BaAgCdCl6 in C2 / HSE06 / calculated band gap: 1.59 eV
Y₂Ru₂Zn₂C in C2/m, monoclinic / r²SCAN / plasma frequency: 3.63 eV / rms Fermi velocity: 4.18 ×10⁵ m/s / resistivity times mean free path: 16.1 ×10⁻¹⁶ Ω m² / lowest plasma frequency: 2.75 eV / highest plasma frequency: 4.51 eV / resistivity times mean free path along best axis: 10.6 ×10⁻¹⁶ Ω m²
VCrRuSi in F4̄3m, cubic / r²SCAN / bulk modulus: 233 GPa
C₆H₉BrN₂O₆P₂ in P1̄, triclinic / r²SCAN+rVV10 / nearest neighbours (C–Br): 1.88 Å
TlRuTeO6 in P312 / r²SCAN / mean Bader basin volume (Tl): 31.0 Å³ / mean Bader basin volume (Ru): 10.2 Å³ / mean Bader basin volume (Te): 9.0 Å³ / mean Bader basin volume (O): 15.2 Å³
Mg₃VIr₄ in P4/mmm, tetragonal / r²SCAN / unscreened plasma energy of free electrons: 4.90 eV / least unscreened plasma energy over polarisations: 4.54 eV / lowest plasmon: 16.67 eV / sunlight absorbed by an opaque piece: 41 % / daylight through a 10 nm film: 14 % / width of hyperbolic range: 0.00 eV
Sc₂FeZnC in P4/mmm, tetragonal / r²SCAN / volume: 15.3 Å³/atom
Sr₄GeS₅ in I4, tetragonal / HSE06 / calculated band gap: 3.17 eV
CaScTaIr₂ in I4̄m2, tetragonal / r²SCAN / reflectance (450 nm): 41 % / reflectance (550 nm): 45 % / reflectance (633 nm): 44 % / reflectance (650 nm): 45 %
HfZrFe2 in Fm-3m / r²SCAN / absorption of a small sphere in water (400 to 700 nm): 11 μm²/μm³ / absorption of a small sphere in water (700 to 1350 nm): 4.4 μm²/μm³
TbNi3Ga2 in P6/mmm / r²SCAN / field gradient Vzz (Ga): -8.76 ×10²¹ V/m² / field gradient's asymmetry (Ga): 0.56 / quadrupole coupling size (Ga): 36.2 MHz / highest NQR line (Ga): 19.0 MHz
ordered Sr₁.₅Ca₁.₅Ag₂ in Amm2, orthorhombic / r²SCAN / calculated band gap: 0.00 eV